Formula & Space group & System & Method & Remark & Surface energy [J/m2] \\
\hline
Ni$_5$GeAs$_2$ (001) surface & Immm, orthorhombic & film 16.8 angstroms in thickness & HISS & doubtful: it includes the strain energy of another functional's geometry & 1.26 \\
La6CN2 & P-1 & (110) surface, 12.4 Å film & HSE06 & doubtful: it includes the strain energy of another functional's geometry & 0.75 \\
Ba$_2$AuP (11$\bar{2}$0) surface & R3m, rhombohedral & film 9.1 angstroms in thickness & LDA & doubtful: it includes the strain energy of another functional's geometry & 0.43 \\
LiYbPb (11$\bar{2}$0) surface & P$\bar{6}$m2, hexagonal & film 4.8 angstroms in thickness & SOGGA & doubtful: it includes the strain energy of another functional's geometry & 0.77 \\
Ta2Si & Pnma & (100) surface, 10.1 Å film & MS-PBEl & doubtful: it includes the strain energy of another functional's geometry & 3.28 \\
Sc$_2$Mn$_3$Ge (10$\bar{1}$0) surface & P6$_3$/mmc, hexagonal & film 8.5 angstroms in thickness & GGA-PBEsol & - & 2.22 \\
Y$_2$CuAl$_3$ (11$\bar{2}$0) surface & P3m1, trigonal & film 8.9 angstroms in thickness & r²SCAN+D3(BJ)-ATM & - & 1.60 \\
Cs2Zn2STe2 & C2/m & (110) surface, 8.2 Å film & HSEsol & doubtful: it includes the strain energy of another functional's geometry & 0.21 \\
ScZrIn (100) surface & I4mm, tetragonal & film 4.9 angstroms in thickness & r²SCAN+D3(BJ) & - & 1.79 \\
BaIn$_2$Ga (010) surface & Amm2, orthorhombic & film 12.6 angstroms in thickness & HSE06 & doubtful: it includes the strain energy of another functional's geometry & 0.43 \\
Ta$_3$WMo$_2$ (100) surface & Cmmm, orthorhombic & film 4.6 angstroms in thickness & HSE06 & doubtful: it includes the strain energy of another functional's geometry & 2.94 \\
sanguite (potassium trichloridocuprate(II)) & - & (001) surface plane, film 8.6 angstroms in thickness & vdW-DF2 & not the ground state; doubtful: it includes the strain energy of another functional's geometry & 0.40 \\
ScNbSi & P4/nmm & (100) surface, 7.7 Å film & optB86b-vdW & doubtful: it includes the strain energy of another functional's geometry & 2.17 \\
Sr$_2$CrN$_3$ (001) surface & P$\bar{1}$, triclinic & film 12.1 angstroms in thickness & CHGNet 0.3.0 (machine-learned potential) & - & 0.38 \\
KNa$_2$P (110) surface & Fm$\bar{3}$m, cubic & film 7.6 angstroms in thickness & PET-OMat-S (machine-learned potential) & - & 0.36 \\
La2FeCoCGe2 & Cm & (010) surface, 4.0 Å film & GGA-PBEsol & - & 1.67 \\
Cs$_2$Te$_3$ (100) surface & Immm, orthorhombic & film 8.8 angstroms in thickness & r²SCAN & - & 0.13 \\
La$_3$Ni (100) surface & Pnma, orthorhombic & film 3.5 angstroms in thickness & PET-OMat-S (machine-learned potential) & - & 0.94 \\
Ga2SSe2 & Cm & (010) surface, 5.6 Å film & optPBE-vdW & doubtful: it includes the strain energy of another functional's geometry & 0.48 \\
RuRhCoAl$_3$ (11$\bar{2}$0) surface & P3m1, trigonal & film 6.2 angstroms in thickness & r²SCAN+rVV10 & doubtful: it includes the strain energy of another functional's geometry & 2.71 \\
La2YRhPd2Sn3 & Amm2 & (010) surface, 19.6 Å film & optB86b-vdW & doubtful: it includes the strain energy of another functional's geometry & 1.31 \\
CsRhSe$_2$ (11$\bar{2}$0) surface & P$\bar{3}$m1, trigonal & film 9.7 angstroms in thickness & GGA-PBEsol & - & 0.52 \\
CuGeO$_3$ (copper metagermanate) & P2$_1$/c, monoclinic & (010) surface plane, film 10.1 angstroms in thickness & SevenNet-l3i5 (machine-learned potential) & - & 0.78 \\
SrZn2 & P63/mmc & (10-10) surface, 5.0 Å film & MACE-MPA-0 (machine-learned potential) & - & 0.45 \\